alpha-quartz silicon dioxide (P3_221), P-for-O substitution (P_{O}), net magnetization 0 μB (q = +3), 1 μB (q = +2); DFT-r2SCAN (remark: it has rearranged away from the named sites; one charge is never the lowest (negative U); an unsure charge correction); configuration-coordinate difference ΔQ between the q = +3 and q = +2 equilibrium geometries 6.87 amu^½ Å; maximum atomic displacement between charge states +3 and +2 0.94 Å
β-trisilicon tetranitride (P6_3/m), Au at an interstitial site (Au_{i}), net magnetization 1 μB (q = 0), 0 μB (q = -1); DD-r²SCAN; configuration-coordinate difference ΔQ between the q = 0 and q = -1 equilibrium geometries 1.27 amu^½ Å; maximum atomic displacement between charge states 0 and -1 0.11 Å
regular Si atom (as a self-trapping site) near the interface of monoclinic HfO2(001) on amorphous SiO2, 0.6 Å deep in the a-SiO2 layer measured from interface 1, bonded to 4 O; DFT-HSE06 (remark: one site in one model; the carrier is trapped on other atoms nearby; this method missed its lab check; includes rebonding); configuration-coordinate difference ΔQ between the +2 and 0 charge states 8.9 amu^½ Å
4H-carborundum (P6_3mc), Ti–vacancy complex (Ti_{Si}–v_{C}), at the h site of C and the k site of Si, spin moment 0 μB in charge state 0 and 1 μB in charge state -1; HISS (remark: the spin is unsure); configuration-coordinate difference ΔQ between the q = 0 and q = -1 equilibrium geometries 1.32 amu^½ Å; maximum atomic displacement between charge states 0 and -1 0.11 Å
elemental silicon-I, Cu substitutional (Cu_{Si}), net magnetization 1 μB (q = 0), 0 μB (q = -1); DFT-r2SCAN (remark: the spin is unsure); configuration-coordinate difference ΔQ between the q = 0 and q = -1 equilibrium geometries 3.21 amu^½ Å; maximum atomic displacement between charge states 0 and -1 0.19 Å
monoclinic hafnium dioxide, Cu at an interstitial site (Cu_{i}), net magnetization 1 μB (q = +2), 0 μB (q = +1); DFT-r2SCAN; configuration-coordinate difference ΔQ between the q = +2 and q = +1 equilibrium geometries 9.18 amu^½ Å; maximum atomic displacement between charge states +2 and +1 1.02 Å
zinc-blende SiGe (F-43m), vacancy of Ge, an ordered alloy, net spin 1 μB at charge -1 and 2 μB at charge -2; HISS (remark: the same atoms are lower as another defect; the spin is unsure); configuration-coordinate difference ΔQ between the q = -1 and q = -2 equilibrium geometries 3.57 amu^½ Å; maximum atomic displacement between charge states -1 and -2 0.23 Å
wurtzite gallium(III) nitride, Ir-for-Ga substitution (Ir_{Ga}), net magnetization 1 μB (q = +1), 2 μB (q = 0); HISS; configuration-coordinate difference ΔQ between the q = +1 and q = 0 equilibrium geometries 1.61 amu^½ Å; maximum atomic displacement between charge states +1 and 0 0.15 Å